Calculated properties

[LAK on r2SCAN geometries] amorphous InGaZnO_x (In/Ga/Zn molar ratio 1/3/6), O atom (bonded to 1 Ga and 2 Zn; 3.46 Å from the defect) at an O vacancy holding two H (charge 0; as two H on metals; the missing O was bonded to 4 Zn; nearest metals Zn at 1.8 Å, Zn at 2.1 Å, Zn at 2.4 Å, Zn at 2.8 Å and Ga at 3.4 Å) (remark: such values missed their lab check; a learned potential made the glass): quadrupole coupling C_Q of ¹⁷O = 4.69 MHz
[LAK on r2SCAN geometries] InGaZnO4 in the amorphous phase, O atom (bonded to 1 In, 1 Ga and 1 Zn; 3.29 Å from the defect) at an O vacancy holding one H (charge -1; as H on metal; the missing O was bonded to 3 In; nearest metals In at 1.7 Å, In at 1.8 Å, In at 2.2 Å, Zn at 3.1 Å and In at 3.2 Å) (remark: such values missed their lab check; a learned potential made the glass; it may ionize in a larger cell; metals trap two of the electrons, and in HSE06 such forms are almost never as stable as charge +1): quadrupole coupling C_Q of ¹⁷O = 4.04 MHz
[LAK on r2SCAN geometries] amorphous InGaZnO_x (In/Ga/Zn molar ratio 3/2/1), O atom (bonded to 2 In and 2 Ga; 2.48 Å from the defect) at an O vacancy holding one H (charge +1; as H on metal; the missing O was bonded to 3 In and 1 Ga; nearest metals In at 2.1 Å, In at 2.3 Å, In at 2.3 Å, Ga at 2.4 Å and Ga at 3.7 Å) (remark: such values missed their lab check; a learned potential made the glass; the sign means little, as η is near 1): quadrupole coupling C_Q of ¹⁷O = 3.18 MHz
[HSE06 on r2SCAN geometries] amorphous InGaZnO_x (In/Ga/Zn molar ratio 5/1/3), O atom (bonded to 4 In at 2.09 to 2.29 Å) (the higher in coupling of 2 such), quenched structure 6, no defects (remark: such values missed their lab check; a learned potential made the glass): quadrupole coupling C_Q of ¹⁷O = 2.44 MHz
[HSE06 on r2SCAN geometries] amorphous InGaZnO_x (In/Ga/Zn molar ratio 1/1/4), O atom (bonded to 4 Zn at 1.93 to 1.97 Å), quenched structure 6, no defects (remark: such values missed their lab check; a learned potential made the glass): quadrupole coupling C_Q of ¹⁷O = -2.56 MHz
[r²SCAN] Ga2O3 in the amorphous phase, O atom (bonded to 3 Ga at 1.84 to 1.89 Å) (the 2nd highest in coupling of 4 such), quenched structure 5, no defects (remark: such values missed their lab check; a learned potential made the glass): quadrupole coupling C_Q of ¹⁷O = 5.99 MHz, field-gradient asymmetry η = 0.13
[LAK on r2SCAN geometries] amorphous In-Ga-Zn oxide (In:Ga:Zn = 1:4:1), O atom (bonded to 2 In, 1 Ga and 1 Zn; 3.22 Å from the defect) at an O vacancy (charge +2; the missing O was bonded to 1 In, 2 Ga and 1 Zn; nearest metals In at 2.4 Å, Ga at 2.5 Å, Zn at 2.7 Å, Ga at 2.8 Å and Zn at 3.2 Å) (remark: such values missed their lab check; a learned potential made the glass; includes a lasting rearrangement of the glass): quadrupole coupling C_Q of ¹⁷O = 1.67 MHz
[HSE06 on r2SCAN geometries] amorphous Ga-Zn oxide (Ga:Zn = 1:2), O atom (bonded to 1 Ga and 2 Zn at 1.81 to 1.97 Å), defect-free, quenched sample 4 (remark: such values missed their lab check; a learned potential made the glass): quadrupole coupling C_Q of ¹⁷O = 5.30 MHz
[r²SCAN] amorphous In-Ga mixed oxide with a molar In-to-Ga ratio of 1:2, O atom (bonded to 3 Ga; 2.69 Å from the defect) at an O vacancy holding two H (charge +2; as one H on metal and a hydroxyl; the missing O was bonded to 2 Ga; nearest metals Ga at 1.8 Å, Ga at 2.0 Å, Ga at 2.7 Å, In at 3.3 Å and In at 3.5 Å) (remark: such values missed their lab check; a learned potential made the glass): quadrupole coupling C_Q of ¹⁷O = 5.84 MHz, field-gradient asymmetry η = 0.78
[r²SCAN] amorphous InGaZnO_x (In/Ga/Zn molar ratio 2/1/2), O atom (bonded to 1 In, 1 Ga and 2 Zn at 1.87 to 2.19 Å), quenched structure 7, no defects (remark: such values missed their lab check; a learned potential made the glass): quadrupole coupling C_Q of ¹⁷O = 2.15 MHz, field-gradient asymmetry η = 0.74
[HSE06 on r2SCAN geometries] amorphous InGaZnO_x (In/Ga/Zn molar ratio 2/3/1), O atom (bonded to 3 In and 1 Zn; 2.60 Å from the defect) at an O vacancy (charge +2; the missing O was bonded to 1 In, 2 Ga and 1 Zn; nearest metals In at 2.0 Å, Ga at 2.0 Å, Zn at 2.2 Å, Ga at 2.4 Å and Ga at 3.4 Å) (remark: such values missed their lab check; a learned potential made the glass; includes a lasting rearrangement of the glass): quadrupole coupling C_Q of ¹⁷O = 3.70 MHz
[HSE06 on r2SCAN geometries] amorphous In-Ga mixed oxide with a molar In-to-Ga ratio of 3:1, O atom (bonded to 2 In and 1 Ga; 3.19 Å from the defect) at an O vacancy holding two H (charge 0; as two H on metals; the missing O was bonded to 2 In and 2 Ga; nearest metals Ga at 1.8 Å, In at 2.3 Å, Ga at 2.5 Å, In at 2.6 Å and Ga at 3.5 Å) (remark: such values missed their lab check; a learned potential made the glass): quadrupole coupling C_Q of ¹⁷O = 6.75 MHz
[HSE06 on r2SCAN geometries] amorphous In-Ga-Zn oxide (In:Ga:Zn = 1:2:1), O atom (bonded to 3 Ga; 2.24 Å from the defect) at interstitial H (charge -1; as a hydroxyl; nearest metals Ga at 2.5 Å, In at 2.7 Å, In at 3.0 Å, Ga at 3.1 Å and Zn at 3.1 Å) (remark: such values missed their lab check; a learned potential made the glass; it may ionize in a larger cell; metals trap two of the electrons, and in HSE06 such forms are almost never as stable as charge +1): quadrupole coupling C_Q of ¹⁷O = 3.42 MHz
[r²SCAN] amorphous In-Zn oxide (In:Zn = 5:1), O atom (bonded to 3 In at 2.00 to 2.12 Å), defect-free, quenched sample 4 (remark: such values missed their lab check; a learned potential made the glass): quadrupole coupling C_Q of ¹⁷O = 4.25 MHz, field-gradient asymmetry η = 0.67
[HSE06 on r2SCAN geometries] amorphous In-Zn mixed oxide with a molar In-to-Zn ratio of 2:1, O atom (bonded to 3 In; 2.95 Å from the defect) at an O vacancy with one H 2.8 Å away (charge -1; as H on metal; the missing O was bonded to 3 In; the metals nearest to the vacant site are In at 1.4 Å, Zn at 2.0 Å, Zn at 2.4 Å, In at 2.5 Å and Zn at 3.2 Å) (remark: such values missed their lab check; a learned potential made the glass; the structure isn't a minimum in HSE06; it may ionize in a larger cell; metals trap two of the electrons, and in HSE06 such forms are almost never as stable as charge +1): quadrupole coupling C_Q of ¹⁷O = 5.09 MHz
[LAK on r2SCAN geometries] amorphous InGaZnO_x (In/Ga/Zn molar ratio 10/1/1), O atom (bonded to 2 In and 2 Zn; 3.00 Å from the defect) at interstitial H (charge -1; as a hydroxyl; nearest metals In at 2.7 Å, In at 2.8 Å, Zn at 2.9 Å, In at 3.2 Å and In at 3.3 Å) (remark: such values missed their lab check; a learned potential made the glass; it may ionize in a larger cell; metals trap two of the electrons, and in HSE06 such forms are almost never as stable as charge +1): quadrupole coupling C_Q of ¹⁷O = 1.63 MHz
[HSE06 on r2SCAN geometries] amorphous Ga-Zn mixed oxide with a molar Ga-to-Zn ratio of 1:1, O atom (bonded to 2 Ga and 2 Zn; 3.92 Å from the defect) at interstitial H (charge -1; as a hydroxyl; nearest metals Zn at 2.4 Å, Zn at 2.4 Å, Zn at 2.6 Å, Zn at 2.7 Å and Zn at 3.2 Å) (remark: such values missed their lab check; a learned potential made the glass; metals trap two of the electrons; includes a lasting rearrangement of the glass): quadrupole coupling C_Q of ¹⁷O = -2.57 MHz
[r²SCAN] amorphous In-Ga mixed oxide with a molar In-to-Ga ratio of 2:1, O atom (bonded to 3 In; 3.66 Å from the defect) at interstitial H (charge +1; as a hydroxyl; nearest metals In at 2.5 Å, In at 2.6 Å, In at 2.7 Å, In at 2.7 Å and Ga at 3.2 Å) (remark: such values missed their lab check; a learned potential made the glass): quadrupole coupling C_Q of ¹⁷O = 5.23 MHz, field-gradient asymmetry η = 0.41
[HSE06 on r2SCAN geometries] amorphous In-Zn mixed oxide with a molar In-to-Zn ratio of 1:2, O atom (bonded to 3 In and 1 Zn; 2.64 Å from the defect) at interstitial H (charge -1; as H on metal; nearest metals Zn at 1.6 Å, In at 1.8 Å, Zn at 2.4 Å, Zn at 2.9 Å and Zn at 3.1 Å) (remark: such values missed their lab check; a learned potential made the glass; usually not the lowest form at this charge): quadrupole coupling C_Q of ¹⁷O = 1.89 MHz
[HSE06 on r2SCAN geometries] amorphous InGaZnO_x (In/Ga/Zn molar ratio 5/1/6), O atom (bonded to 1 In and 2 Zn; 2.84 Å from the defect) at an O vacancy with one H 2.7 Å away (charge -1; as H on metal; the missing O was bonded to 1 In and 3 Zn; the metals nearest to the vacant site are Zn at 1.6 Å, Zn at 1.8 Å, In at 2.0 Å, Zn at 2.2 Å and Zn at 3.1 Å) (remark: such values missed their lab check; a learned potential made the glass; it may ionize in a larger cell; metals trap two of the electrons, and in HSE06 such forms are almost never as stable as charge +1): quadrupole coupling C_Q of ¹⁷O = -3.52 MHz
[LAK on r2SCAN geometries] amorphous In-Zn mixed oxide with a molar In-to-Zn ratio of 1:5, O atom (bonded to 2 In and 1 Zn; to 3 In and 1 Zn without the defect; 2.39 Å from the defect) at an O vacancy (charge +2; the missing O was bonded to 3 In and 1 Zn; nearest metals In at 2.3 Å, In at 2.4 Å, In at 2.7 Å, Zn at 2.8 Å and Zn at 3.2 Å) (remark: such values missed their lab check; a learned potential made the glass): quadrupole coupling C_Q of ¹⁷O = 6.24 MHz
[r²SCAN] amorphous In-Ga oxide (In:Ga = 1:1), O atom (bonded to 2 In and 1 Ga; 3.08 Å from the defect) at an O vacancy (charge +2; the missing O was bonded to 3 In and 1 Ga; nearest metals In at 2.4 Å, In at 2.4 Å, Ga at 2.5 Å, In at 2.6 Å and Ga at 3.1 Å) (remark: such values missed their lab check; a learned potential made the glass; includes a lasting rearrangement of the glass): quadrupole coupling C_Q of ¹⁷O = 5.10 MHz, field-gradient asymmetry η = 0.57
[r²SCAN] amorphous In-Zn mixed oxide with a molar In-to-Zn ratio of 1:3, O atom (bonded to 1 In and 3 Zn; 3.87 Å from the defect) at two interstitial H from a split H2 (charge 0; as one H on metal and a hydroxyl; the metals nearest to either H are Zn at 1.6 Å, Zn at 1.7 Å, Zn at 2.5 Å, Zn at 2.5 Å and In at 2.7 Å) (remark: such values missed their lab check; a learned potential made the glass; includes a lasting rearrangement of the glass): quadrupole coupling C_Q of ¹⁷O = -1.32 MHz, field-gradient asymmetry η = 0.86
[r²SCAN] amorphous In-Ga oxide (In:Ga = 1:5), O atom (bonded to 3 Ga at 1.87 to 1.91 Å), defect-free, quenched sample 7 (remark: such values missed their lab check; a learned potential made the glass): quadrupole coupling C_Q of ¹⁷O = 5.05 MHz, field-gradient asymmetry η = 0.33
[HSE06 on r2SCAN geometries] amorphous InGaZnO_x (In/Ga/Zn molar ratio 3/1/2), O atom (bonded to 2 In, 1 Ga and 1 Zn; 2.83 Å from the defect) at interstitial H (charge -1; as a hydroxyl; nearest metals Ga at 2.3 Å, In at 2.6 Å, In at 2.8 Å, In at 2.8 Å and Ga at 3.0 Å) (remark: such values missed their lab check; a learned potential made the glass; it may ionize in a larger cell; metals trap two of the electrons, and in HSE06 such forms are almost never as stable as charge +1): quadrupole coupling C_Q of ¹⁷O = 2.92 MHz
[HSE06 on r2SCAN geometries] amorphous In-Ga-Zn oxide (In:Ga:Zn = 2:1:3), O atom (bonded to 2 Ga and 1 Zn at 1.84 to 1.98 Å), defect-free, quenched sample 3 (remark: such values missed their lab check; a learned potential made the glass): quadrupole coupling C_Q of ¹⁷O = 5.06 MHz
[r²SCAN] amorphous Ga-Zn mixed oxide with a molar Ga-to-Zn ratio of 5:1, O atom (bonded to 4 Ga; to 3 Ga without the defect; 2.94 Å from the defect) at an O vacancy with one H 2.9 Å away (charge -1; as H on metal; the missing O was bonded to 3 Ga; the metals nearest to the vacant site are Ga at 1.6 Å, Ga at 1.6 Å, Ga at 2.1 Å, Ga at 3.4 Å and Ga at 3.4 Å) (remark: such values missed their lab check; a learned potential made the glass; metals trap two of the electrons; the sign means little, as η is near 1): quadrupole coupling C_Q of ¹⁷O = 2.47 MHz, field-gradient asymmetry η = 0.96
[r²SCAN] amorphous InGaZnO_x (In/Ga/Zn molar ratio 3/1/1), O atom (bonded to 3 In and 1 Ga; 2.66 Å from the defect) at an O vacancy with one H 2.8 Å away (charge -1; as H on metal; the missing O was bonded to 3 In; the metals nearest to the vacant site are In at 1.6 Å, In at 1.8 Å, In at 2.3 Å, In at 3.2 Å and Ga at 3.6 Å) (remark: such values missed their lab check; a learned potential made the glass; it may ionize in a larger cell; metals trap two of the electrons, and in HSE06 such forms are almost never as stable as charge +1): quadrupole coupling C_Q of ¹⁷O = 2.52 MHz, field-gradient asymmetry η = 0.52
[LAK on r2SCAN geometries] amorphous Ga-Zn mixed oxide with a molar Ga-to-Zn ratio of 2:1, O atom (bonded to 2 Ga and 1 Zn; 2.73 Å from the defect) at an O vacancy holding one H (charge +1; as H on metal; the missing O was bonded to 2 Ga and 1 Zn; nearest metals Ga at 2.1 Å, Zn at 2.4 Å, Ga at 2.5 Å, Ga at 2.6 Å and Zn at 3.2 Å) (remark: such values missed their lab check; a learned potential made the glass): quadrupole coupling C_Q of ¹⁷O = 4.16 MHz